Computed values

We ran r2SCAN meta-GGA on a Ge vacancy near the SiO2/relaxed Si0.25Ge0.75(001) interface (9.0 Å inside the Si0.25Ge0.75 at interface 2, a site bonded to 3 Ge and 1 Si, Fermi level at Si0.25Ge0.75 VBM, with Ge as reservoir) (remark: one site in one model; not checked against measurements) and found that its defect formation energy in charge state -4 is 5.22 eV.
We ran optB88-vdW//rev-vdW-DF2 on atomic Al adsorbed on Al/Cu-terminated η2-CuAl(001) (axes b < c < a) (remark: the same calculation in rev-vdW-DF2 missed its lab check) and found that its formation energy with respect to Al(s) is 0.03 eV.
When Rh(100)-adsorbed SiC(CH3)(CHC(CH3)(O))(O) is calculated with rev-vdW-DF2 (remark: this method missed its lab check), the formation energy referenced to gas-phase CH4, H2O, SiH4 and H2 is 2.88 eV.
When Ga substituting for As near the interface of Al2O3 with the cation-terminated In0.5Ga0.5As(001) surface (2.6 Å into the In0.5Ga0.5As from interface 1, the upper cation-terminated (001) face of In0.5Ga0.5As against Al2O3, at a site bonded to 2 Ga + 2 In, Fermi level at the VBM of In0.5Ga0.5As, against α-Ga and grey As) is calculated with HISS (remark: one site in one model; includes a wider rearrangement of the stack; not converged with the cell's size; a hybrid's energy for a metal is a doubtful reference; not checked against measurements), the defect formation energy in charge state 0 is 1.12 eV.
When H atom adsorbed on Mo(321) at a Br precoverage of 7.2 nm⁻² (surface cell area 1.11 nm²) is calculated with rev-vdW-DF2 (remark: this method missed its lab check on clean surfaces), the E_form (ref. H2(g)) is -0.74 eV and the change in adsorption energy relative to the clean surface (positive = weaker binding) is 0.03 eV.
When Ti(CH3)Cp adsorbed on Si/Ti-terminated Ti5Si3(0001) is calculated with optB88-vdW//rev-vdW-DF2 (remark: the same calculation in rev-vdW-DF2 missed its lab check; the program warned about an electronic state), the formation energy referenced to solid Ti and gas-phase CH4 and H2 is 3.32 eV.
We ran RPBE//rev-vdW-DF2 on SiH2Cl on Si-terminated tetragonal MoSi2(112) in the presence of preadsorbed chlorine (8.1 × 10¹⁴ atoms/cm²) (surface cell area 1.24 nm²) (remark: the same calculation in rev-vdW-DF2 missed its lab check on clean surfaces; the surface itself rearranges; the layer rearranges into a higher form than its reference, and a lower one may exist; the layer has a lower arrangement that the search missed; may include a further rebuilding of the surface) and found that its formation energy taking SiH4(g), HCl(g) and H2(g) as reference states is 0.66 eV.
We ran r2SCAN meta-GGA on Sb on Si's site near the interface of pseudomorphic Si0.75Ge0.25 on Si(001) (2.0 Å into the Si from interface 1, at a site bonded to 4 Si, Fermi level at the VBM of Si0.75Ge0.25, against rhombohedral Sb and Si) (remark: one site in one model; not checked against measurements) and found that its defect formation energy in charge state +1 is 0.60 eV.
When Cu(P(CH3)3)Cp adsorbed on Al-terminated θ-CuAl2(001) precovered with 16.4 H per nm² (surface cell area 1.83 nm²) is calculated with r2SCAN+rVV10//rev-vdW-DF2 (remark: the same calculation in rev-vdW-DF2 missed its lab check on clean surfaces; may include a further rebuilding of the surface), the formation energy (against Cu(P(CH3)3)Cp(g)) is -1.12 eV and the change in adsorption energy relative to the clean surface (positive = weaker binding) is 0.66 eV.
When atomic H adsorbed on Al/Sc-terminated Al3Sc(111) precovered with 8.6 Br per nm² (1.16 nm² cell) is calculated with optB88-vdW//rev-vdW-DF2 (remark: the same calculation in rev-vdW-DF2 missed its lab check on clean surfaces), the E_form (ref. H2(g)) is -0.27 eV and the change in adsorption energy relative to the clean surface (positive = weaker binding) is 0.16 eV.
When interstitial O near the interface of Al2O3 on Al0.25Ga0.75N(0001) (0.5 Å into the Al0.25Ga0.75N from interface 1, the Ga face, (0001), of Al0.25Ga0.75N against Al2O3, bonded to 1 Al + 3 Ga at charge +2, bonded to 1 Al + 2 Ga at charge -2, Fermi level at the VBM of Al0.25Ga0.75N, against O2 molecules) is calculated with HSE06 hybrid DFT (remark: one site in one model; not checked against measurements), the defect formation energy in charge state 0 is 0.69 eV.
We ran RPBE//rev-vdW-DF2 on Ir(cyclo[C(CH2)CHCHCHCH]) adsorbed on Ir(211) precovered with 3.7 O atoms per nm² (surface cell area 1.09 nm²) (remark: the same calculation in rev-vdW-DF2 missed its lab check on clean surfaces) and found that its formation energy referenced to solid Ir and gas-phase CH4 and H2 is 6.80 eV.